Computed values

With DFT (LDA), we obtain for CuYP2S6 monolayer, CuInP2S6 structure type (in a form with the mobile ion in the middle plane, moved towards the other metal, on the polar form's lattice) (remark: not checked against measurements) an energy relative to the polar form of 109.69 meV per 10-atom cell.

With HSE06 on r²SCAN+rVV10 geometries, we obtain for AgLaP2Se6 monolayer, CuInP2S6 structure type (in a form with no polar shift, on the polar form's lattice) (remark: not checked against measurements) an energy relative to the polar form of 137.93 meV per 10-atom cell.

With r²SCAN+rVV10, we obtain for CuScP2Se6 monolayer, CuInP2S6 structure type (lowest form kept from a search in a 1×2 cell, on the polar form's lattice, space group P1) (remark: not checked against measurements; only roughly relaxed, and may have returned to the polar or another known form) an energy relative to the polar form of -65 meV per 10-atom cell, a magnitude of the electrostatic potential step across it of 0.16 V and a thickness between its outer atomic planes of 3.89 Å.

With DFT-PBEsol, we obtain for AgScP2S6 monolayer, CuInP2S6 structure type (in a form with no polar shift, on its own relaxed lattice) (remark: not checked against measurements; it has no polar well) an energy relative to the polar form of 0.0 meV per 10-atom cell.

Calculations on CuBiP2Se6 monolayer, CuInP2S6 structure type (in a form that is antipolar, with alternate rows of cells reversed, on the polar form's lattice) with DFT-PBEsol (remark: not checked against measurements) yield an energy relative to the polar form of -74.1 meV per 10-atom cell.

Calculations on AgAlP2Se6 monolayer, CuInP2S6 structure type (in a form with no polar shift, on the polar form's lattice) with DFT (LDA) (remark: not checked against measurements; it has no polar well) yield an energy relative to the polar form of 0.0 meV per 10-atom cell.